Computed values

We ran r2SCAN with spin–orbit coupling on hole transport in orthorhombic OsB₂ (Pmmn) (remark: The undoped crystal's own electrons and holes change the coefficient by 10 μV/K or more up to 10²¹ per cm³ at 300 K, up to 10²¹ at 600 K and up to 10²¹ at 900 K, and the second set's often at heavier doping and lower temperature too. Those values, of which some even have their sign reversed, hang on the overlap, and on giving electrons and holes the same relaxation time. r2SCAN can close a real gap. HSE06 gives these bands no gap) and found that its S at carrier concentration 1e+18 cm⁻³ and T = 600 K is -4 uV/K, its S at carrier concentration 1e+19 cm⁻³ and T = 600 K is -4 uV/K, its S at carrier concentration 1e+20 cm⁻³ and T = 600 K is -4 uV/K and its S at carrier concentration 1e+21 cm⁻³ and T = 600 K is -3 uV/K.

When tetradymite-type Sb₂Te₂Se is calculated with r2SCAN+rVV10, the ∂Pa/∂T at constant strain at 300 K is 1.9 MPa/K, the b-axis thermal pressure coefficient at 300 K is 1.9 MPa/K and the ∂Pc/∂T at constant strain at 300 K is 1.1 MPa/K.